Computed values

- one N atom replacing one O atom in a-InGaZnO4 cooled at a rate of 3 K ps⁻¹, O site, original bond lengths Zn–O 1.96 Å, Ga–O 2.02 Å, In–O 2.19 and 2.26 Å: DD-PBE0 (remark: a learned potential made the glass; not checked against measurements, and a related check on crystals missed; one site in one model) (+/-) thermodynamic transition level below the conduction band edge 1.34 eV, (+/-) thermodynamic transition level above the valence band edge 2.09 eV